First-principles data

According to PBE0-D3(BJ)//ωB97X-D3(BJ), the reaction B(CF3)Cl2(g) + e⁻ → BCl2(g) + CF3⁺(g) + 2e⁻ (remark: not checked against measurements) has a thermochemical threshold at 0 K of 13.16 eV.

According to B2GP-PLYP-D3(BJ)//ωB97X-D3(BJ), the gas-phase dissociative ionization e⁻ + SiH(SH) → Si(SH) + H⁺ + 2 e⁻ (remark: not checked against measurements) has a thermochemical threshold at 0 K of 16.67 eV.

At the r2SCAN-D4//ωB97X-D3(BJ) level, the gas-phase dissociative ionization e⁻ + Ru(C2H4)(CO)4 → Ru(C2H4)(CO)3 + CO⁺ + 2 e⁻ (remark: not checked against measurements) shows a thermochemical threshold at 0 K of 15.37 eV.

At the r2SCAN-D4//ωB97X-D3(BJ) level, the gas-phase dissociative ionization e⁻ + BH(AsH3) → BH⁺ + AsH3 + 2 e⁻ (remark: not checked against measurements; a ground state's spin is unsure; a species has a lower, rearranged form; the neutral has a lower form) shows a thermochemical threshold at 0 K of 10.40 eV.

At the PBE0-D3(BJ)//ωB97X-D3(BJ) level, the gas-phase dissociative ionization e⁻ + HfCp2(NH2) → HfCp(NH2) + Cp⁺ + 2 e⁻ (remark: not checked against measurements) shows a thermochemical threshold at 0 K of 12.91 eV.

According to r2SCAN-D4//ωB97X-D3(BJ), the gas-phase dissociative electron attachment e⁻ + Co(CO)(NO)(SMe2) → Co(CO)(NO)⁻ + Me2S (remark: not checked against measurements) has a thermochemical threshold at 0 K of -0.04 eV.

According to ωB97M-V//ωB97X-D3(BJ), the gas-phase dissociative ionization e⁻ + Cu(acac)(C2H4) → Cu(acac)⁺ + C2H4 + 2 e⁻ (acac: acetylacetonato) (remark: not checked against measurements; the double hybrid and the other functionals disagree) has a thermochemical threshold at 0 K of 9.23 eV.

At the B2GP-PLYP-D3(BJ)//ωB97X-D3(BJ) level, the gas-phase EI fragmentation RuCl2 + e⁻ → [RuCl]⁺ + Cl + 2e⁻ (remark: not checked against measurements) shows a thermochemical threshold at 0 K of 12.09 eV.

According to B2GP-PLYP-D3(BJ)//ωB97X-D3(BJ), the reaction MoO2Cl2(OH2)(g) + e⁻ → MoO2Cl2(g) + H2O⁺(g) + 2e⁻ (remark: not checked against measurements) has a thermochemical threshold at 0 K of 12.83 eV.

At the CCSD(T)//ωB97X-D3(BJ) level, the gas-phase ion-pair formation e⁻ + (CH2SiH3)2 → SiH3CH2CH2SiH2⁺ + H⁻ + e⁻ (parent molecule: 1,4-disilabutane) (remark: not checked against measurements) shows a thermochemical threshold at 0 K of 9.48 eV.

According to PBE0-D3(BJ)//ωB97X-D3(BJ), the gas-phase dissociative ionization e⁻ + 2-C5F8 → CF3CCCF2CF2⁺ + F + 2 e⁻ (parent molecule: octafluoro-2-pentyne) has a thermochemical threshold at 0 K of 14.07 eV.

At the r2SCAN-D4//ωB97X-D3(BJ) level, the gas-phase dissociative electron attachment e⁻ + Nb(OMe) → Nb + OCH3⁻ (remark: not checked against measurements) shows a thermochemical threshold at 0 K of 2.69 eV.

At the ωB97M-V//ωB97X-D3(BJ) level, the gas-phase dissociative ionization e⁻ + Zr(CF3)(OMe)3 → Zr(CF3)(OMe)2⁺ (rearranged) + OCH3 + 2 e⁻ (remark: not checked against measurements) shows a thermochemical threshold at 0 K of 10.00 eV.

According to ωB97M-V//ωB97X-D3(BJ), the gas-phase ion-pair formation e⁻ + IrCp(C4H6) → Ir(C4H6)⁺ + Cp⁻ + e⁻ (ligand: butadiene) (remark: not checked against measurements) has a thermochemical threshold at 0 K of 9.96 eV.

At the ωB97M-V//ωB97X-D3(BJ) level, the gas-phase dissociative electron attachment e⁻ + HfI(NMe2)3 → HfI(NMe2)2 + NMe2⁻ (remark: not checked against measurements) shows a thermochemical threshold at 0 K of 3.83 eV.

At the B2GP-PLYP-D3(BJ)//ωB97X-D3(BJ) level, the MoH2F2⁺ (rearranged) + F + 2e⁻ channel in the electron ionization of gas-phase MoH2F3 (remark: not checked against measurements) shows a thermochemical threshold at 0 K of 13.26 eV.

At the CCSD(T)//ωB97X-D3(BJ) level, the gas-phase dissociative ionization e⁻ + Si(NMe2)(OMe) → Si(NMe2)⁺ + OCH3 + 2 e⁻ (remark: not checked against measurements) shows a thermochemical threshold at 0 K of 11.02 eV.

At the r2SCAN-D4//ωB97X-D3(BJ) level, the gas-phase ion-pair formation e⁻ + Co(NMe2) → Co⁺ + NMe2⁻ + e⁻ (remark: not checked against measurements; a ground state's spin is unsure) shows a thermochemical threshold at 0 K of 9.86 eV.

According to ωB97M-V//ωB97X-D3(BJ), the gas-phase EI fragmentation AlHF + e⁻ → [AlH]⁺ + F + 2e⁻ (remark: not checked against measurements) has a thermochemical threshold at 0 K of 13.32 eV.

At the B2GP-PLYP-D3(BJ)//ωB97X-D3(BJ) level, the gas-phase dipolar dissociation e⁻ + Rh(SiH3)(CO)2 → Rh(SiH3)(CO)⁻ + CO⁺ + e⁻ (remark: not checked against measurements) shows a thermochemical threshold at 0 K of 14.35 eV.

At the PBE0-D3(BJ)//ωB97X-D3(BJ) level, the process e⁻ + Sc(SH)2 → Sc(SH)⁻ + SH (DEA, gas phase) (remark: not checked against measurements) shows a thermochemical threshold at 0 K of 2.79 eV.

According to r2SCAN-D4//ωB97X-D3(BJ), the reaction Sb(SH)2(g) + e⁻ → Sb(SH)(g) + SH⁺(g) + 2e⁻ (remark: not checked against measurements) has a thermochemical threshold at 0 K of 12.82 eV.

According to CCSD(T)//ωB97X-D3(BJ), the gas-phase dissociative electron attachment e⁻ + RuMe → Ru⁻ + CH3 (remark: not checked against measurements; an atom's spin-orbit lowering may be too small) has a thermochemical threshold at 0 K of 1.20 eV.

At the B2GP-PLYP-D3(BJ)//ωB97X-D3(BJ) level, the gas-phase dissociative ionization e⁻ + SiHBrI2 → SiHBrI + I⁺ + 2 e⁻ (remark: not checked against measurements) shows a thermochemical threshold at 0 K of 13.26 eV.